Calculated properties

1. CaBe2AsP (C2/m): DFT (r2SCAN) harmonic mean of the directional hole effective masses 0.252 m₀
2. trigonal LaLuO3 (lanthanum lutetium oxide) (P3m1): PBE+D3 (remark: doubtful) harmonic mean of the directional hole effective masses 1.134 m₀
3. monoclinic WMoS2Se2 (Cm), 2D sheet, 1L: DFT-PBEsol harmonic mean of the directional hole effective masses 0.539 m₀
4. rhombohedral ScAlO3 (scandium orthoaluminate) (R-3c): DFT (r2SCAN) harmonic mean of the directional hole effective masses 0.936 m₀, largest normal-mode wavenumber at the simulation cell's Brillouin-zone center 771.1 1/cm
5. monoclinic MgSn3PbSe3Te2 (Cm): DFT-PBE (remark: doubtful: the gap is so narrow that the bands may be inverted) harmonic mean of the directional hole effective masses 0.127 m₀
6. rhombohedral SiGe5N8 (R-3m): PBE+D3(BJ) harmonic mean of the directional hole effective masses 0.763 m₀
7. tetragonal Pb3SSeTe (I4mm): DFT-PBE harmonic mean of the directional hole effective masses 0.146 m₀
8. Mo4SSe7 (Cm), sheet, 2 layers: rev-vdW-DF2 harmonic mean of the directional hole effective masses 1.487 m₀
9. monoclinic Ga4AlAsP2Sb2 (Cm): DFT-PBE harmonic mean of the directional hole effective masses 0.085 m₀, excess enthalpy over a mechanical mixture of Cm Ga4AlAs3Sb2 and Cm Ga4AlP3Sb2 3.923 meV atom⁻¹
10. rhombohedral PbSnSTe (R3m): DFT-PBE (remark: doubtful: the gap is so narrow that the bands may be inverted) harmonic mean of the directional hole effective masses 0.105 m₀
11. cubic Mg4SnSiO8 (F-43m): DFT (r2SCAN) (remark: doubtful) harmonic mean of the directional hole effective masses 2.027 m₀
12. monoclinic Cd3HgCl5Br3 (Cm): PBE+D3(BJ) (remark: doubtful) harmonic mean of the directional hole effective masses 1.368 m₀